Within vdW-DF2, hexagonal As1 Be1 K1 (space group P-6m2, No. 187) is found to have a c13 of 6.94 GPa, a c33 of 62.19 GPa, a c44 of 15.98 GPa, a VRH Poisson's ratio of 0.199, a longitudinal sound velocity v_l (polycrystalline) of 5.152 km s⁻¹ and a speed of sound (shear waves, polycrystal) of 3.157 km s⁻¹.
cubic Ag3 Na1 S4 Ti1 (space group P-43m, No. 215) was studied in HSE06, where its calculated smallest direct gap equals 2.921 eV.
Within PBEsol, HfSi2C3 (space group Pmm2) is found to have a Debye characteristic temperature from elastic data of 483.8 K.
tetragonal Cu1 In1 N1 Sc2 (space group P4/mmm, No. 123) was studied in PBEsol, where its density of states within about 0.2 eV of the Fermi energy equals 0.491 states/eV per atom, its shear modulus (VRH average) equals 68.71 GPa, its Young's modulus (Voigt–Reuss–Hill average) equals 172.6 GPa, its c11 equals 231.4 GPa, its c12 equals 56.22 GPa and its c13 equals 84.58 GPa.
Within optB86b-vdW, ZrPtS3Se (space group Cm) (remark: doubtful: the gap is so narrow that the bands may be inverted) is found to have an effective mass of electrons of 0.48 m_0.
Within HSE06, trigonal Al3 Ga2 In1 Sb6 (space group P3m1, No. 156) (3 GPa) is found to have an a-axis lattice constant of 4.323 angstrom, a cell length c of 21.23 angstrom, a mass per unit volume of 5.149 g/cc, a ⟨d_NN⟩ of 2.633 angstrom, a smallest first-neighbour distance of aluminum of 2.617 angstrom and a first-shell Al bond distance (max.) of 2.640 angstrom.
Within LDA, tetragonal Cd3 Se4 Sn1 (space group I-42m, No. 121) (-1% axial strain in the [100] direction) is found to have an average volume per atom of 29.2 A^3/atom.
trigonal Hf2 S2 Se4 Sn1 (space group P3m1, No. 156) (+2% axial strain in the [11-20] direction) was studied in rVV10, where its strain-induced change in total energy equals 3.146 meV/atom and its uniaxial stress σ (positive in tension) equals 1.974 GPa.